crystal; symmetry; system; method; remark; formation enthalpy [eV/atom]
Sc2Ge2O7; Fd-3m; -; OFR2; doubtful: it includes the strain energy of another functional's geometry; -2.64
N4YZr4; I4/m; -; DFT-LDA; doubtful: it includes the strain energy of another functional's geometry; -1.95
Al3GaInPt; I212121; -; DFT (r2SCAN); -; -0.44
Cu5PtSc6; Cmmm; -; DFT (PBEsol); -; -0.45
CdCsF5K2; Immm; -; DFT (r2SCAN); -; -2.81
TiW2; I4/mmm; -; DFT-LDA; doubtful: it includes the strain energy of another functional's geometry; -0.06
As3BiPd4; Imm2; -; PET-MAD-S 1.6 (machine-learned potential); -; -0.30
Mg2O3Zn; P4/nmm; -; hybrid DFT (HSE06); -; -2.38
BaPdSi; P213; -; DFT (PBEsol); -; -0.75
MoPtSe8VW; P2; -; r²SCAN+rVV10; -; -0.52
GeNi2PdPtSi3; Pm; -; MACE-MPA-0 (machine-learned potential); -; -0.52
CrN2; P-6m2; -; TM; doubtful: it includes the strain energy of another functional's geometry; -0.36
AsHfSbZr; P-3m1; -; hybrid DFT (HSE06); doubtful: it includes the strain energy of another functional's geometry; -1.06
AlAsIn3PSb2; Amm2; -; OFR2; -; -0.23
Sn2S3Te; Pmc21; sheet, 1 layer; DFT (r2SCAN); doubtful: it includes the strain energy of another functional's geometry; -0.34
Cu2AlBSe4; I-4; -; DFT (r2SCAN); -; -0.46